First-principles data

AlIn2BNP3 [Cm, No. 8] by DFT-LDA (remark: doubtful: it includes the strain energy of another functional's geometry) -> alloy formation enthalpy from the Cm parent compounds Al3BNP3 and In3BNP3 -45.87 meV/atom
LiLuNiSn [F-43m, No. 216], +1% biaxial strain in the (001) plane by HSE -> volume per atom 16.9 A^3/atom
MgHfN2 [I41/amd, No. 141], +3.6% uniaxial strain along [100] by GGA-PBEsol -> volume per atom 11.3 A^3/atom
Zn2GaPN4 [I-4, No. 82], +3% biaxial strain in the (001) plane, other dimensions held by GGA-PBEsol (remark: without LO-TO splitting) -> maximum zone-center phonon frequency (no LO-TO splitting) 812 cm-1
PtCu [Pm-3m, No. 221] by DFT-LDA -> near-Fermi-level density of states (DOS, window half-width ≈ 0.2 eV) 1.226 states/eV per atom, Fermi velocity averaged over the Fermi surface 3.062 10⁵ m/s
TiCuAl3 [P3m1, No. 156] by r²SCAN -> near-Fermi-level density of states (DOS, window half-width ≈ 0.2 eV) 0.561 states/eV per atom, free-carrier plasma energy averaged over all directions 4.662 eV, unscreened plasma energy in the basal plane 3.685 eV, ωp ∥ c 6.168 eV, bulk resistivity × MFP, directional mean 11.46 10⁻¹⁶ Ω m², basal-plane resistivity scaling figure of merit (ρ0λ) 17.07 10⁻¹⁶ Ω m²
ScNbS4 [P2/c, No. 13] by r²SCAN -> hole conductivity effective mass (directional harmonic mean) 0.251 m0
Cd2SiTe4 [I-42m, No. 121] by MACE-MPA-0+D3(BJ) (machine-learned potential) -> B0 28 GPa
Sr4S3Se [Pm-3m] by PBEsol+D3(BJ) -> theoretical smallest direct gap 2.311 eV
Mg3Zn2S3Se2 [R3m], -2.25% uniaxial strain along [1-100] by GGA-PBEsol -> strain energy per atom 2.179 meV/atom, uniaxial tensile stress (negative in compression) -1.355 GPa
Na2PdO3 [C2/m] by r²SCAN -> electron effective mass m* 1.39 m0
Ti3Sb [Pm-3n] by PET-MAD-S 1.6 (machine-learned potential) (remark: without LO-TO splitting) -> maximum zone-center phonon frequency (no LO-TO splitting) 303 cm-1